Formula	Case	Functional	Intrinsic atomic orbital charge on Sn [e]	Intrinsic atomic orbital charge on the H3SiO4 ligand [e]	Intrinsic atomic orbital charge on the water ligand [e]	Mean intrinsic atomic orbital charge per hydroxide ligand [e]	Intrinsic atomic orbital charge on the most positive H [e]
aqueous species Sn(H3SiO4)(OH)4(H2O)⁻	octahedral, singlet, ligand bound by 1 O, protonated at O ×3; ligand, in any protonation state: silicate	ωB97M-V/SMD//B3LYP-D4 with no outer waters	1.94	-0.81	0.16	-0.57	0.434